LiMnAsO5 in P-1, triclinic, neutral vacancy on the Li sublattice (V_Li), 32-atom simulation cell by hybrid DFT (HSE06) (remark: doubtful: a reported test of magnetic order or of stability may not show what is said of it) -> net spin moment of the cell 1 μB
CrGe2F6 in P-1, triclinic, nanosheet, 2-layer slab by HISS -> largest spin moment on one atom 3.369 μB
Hf2CrSi2 in P4/mbm, (100) surface, 12.8 Å film by hybrid DFT (HSE06) -> density of states within about 0.2 eV of the Fermi level 0.370 states/eV per atom, spin polarisation near the Fermi level -19.69 %, largest spin moment on one atom 3.403 μB
ScFeC2 in P4/nmm, tetragonal by DFT (r2SCAN) -> density of states within about 0.2 eV of the Fermi level 0.405 states/eV per atom, spin polarisation near the Fermi level -23.38 %, largest spin moment on one atom 2.082 μB